Calculated properties

Q: What does MACE-MPA-0 (machine-learned potential) give for InAlSc2Y2N6 (P2/m)?
A: The enthalpy of formation is -1.3 eV per atom.

Task: estimate the PBEsol result for Zn2AgAuLi2 (P-6m2) (remark: doubtful: it includes the strain energy of another functional's geometry).
Answer: enthalpy of formation -0.3 eV per atom

Q: What does PBEsol give for tetragonal titanium hydride?
A: The enthalpy of formation is -0.6 eV per atom.
Measurements on it find a formation enthalpy of -144.3 kJ/mol, or -0.4985 eV/atom (298.15 K).

Task: estimate the AM05 result for CuMnSb (I-4m2) (remark: doubtful: it includes the strain energy of another functional's geometry).
Answer: enthalpy of formation 0.3 eV per atom

Q: What does PET-MAD-S 1.6 (machine-learned potential) give for Hg2Ga2Se3Te (P3m1) (remark: doubtful: it includes the strain energy of another functional's geometry)?
A: The enthalpy of formation is -0.2 eV per atom.

Task: estimate the rVV10 result for SnZnO2 (P4/nmm).
Answer: enthalpy of formation -1.3 eV per atom

Q: What does PET-OMAD-S (machine-learned potential) give for SnHfS4 (Imma)?
A: The enthalpy of formation is -1.0 eV per atom.

Q: What does revPBE give for InSc2YN4 (I4/mmm) (remark: doubtful: it includes the strain energy of another functional's geometry)?
A: The enthalpy of formation is -1.1 eV per atom.

Q: What does PBEsol give for NiTaSi (F-43m)?
A: The enthalpy of formation is -0.4 eV per atom.

Task: estimate the PBE+U result for MgMn5O7F (R3m).
Answer: enthalpy of formation -2.3 eV per atom

Q: What does PET-MAD-S 1.6+D3(BJ) (machine-learned potential) give for AlSc4N5 (I4/mmm)?
A: The enthalpy of formation is -2.1 eV per atom.

Task: estimate the TPSS result for Mn2PCl (P4mm) (remark: doubtful: it includes the strain energy of another functional's geometry).
Answer: enthalpy of formation -0.2 eV per atom

Task: estimate the MACE-MPA-0 (machine-learned potential) result for Ga2InYO6 (R3).
Answer: enthalpy of formation -2.3 eV per atom

Task: estimate the r2SCAN+rVV10 result for TaTiSe2Te2 (P-6m2).
Answer: enthalpy of formation -0.8 eV per atom

Q: What does PBE give for InBaNH2 (P-6m2) (remark: doubtful: it includes the strain energy of another functional's geometry)?
A: The enthalpy of formation is 0.0 eV per atom.

Q: What does PBEsol give for PtCo (Imm2)?
A: The enthalpy of formation is -0.1 eV per atom.
Experimentally, PtCo (P4/mmm) has a formation enthalpy of -26.8 kJ/mol (ordered).

Task: estimate the PET-OMAD-S (machine-learned potential) result for Ge3Sb4 (Fd-3m).
Answer: enthalpy of formation 0.3 eV per atom

Task: estimate the PBEsol result for ZrIrCo5Ge6 (Cmm2).
Answer: enthalpy of formation -0.4 eV per atom

Q: What does vdW-DF2 give for NiO2 (nickel dioxide) (Fd-3m)?
A: The enthalpy of formation is -0.9 eV per atom.

Q: What does AM05 give for Ti5SnAs6 (C2/m) (remark: doubtful: it includes the strain energy of another functional's geometry)?
A: The enthalpy of formation is -0.7 eV per atom.

Task: estimate the WC result for NbW (R-3m) (remark: doubtful: it includes the strain energy of another functional's geometry).
Answer: enthalpy of formation 0.4 eV per atom

Task: estimate the PET-OMAD-S (machine-learned potential) result for NbHf2CN2 (Imm2).
Answer: enthalpy of formation -1.5 eV per atom

Q: What does revTPSS give for Ti2Sc2S7 (C2/m) (remark: doubtful: it includes the strain energy of another functional's geometry)?
A: The enthalpy of formation is -1.4 eV per atom.

Q: What does MACE-MPA-0 (machine-learned potential) give for Ba3O2Se (I4/mmm)?
A: The enthalpy of formation is -2.2 eV per atom.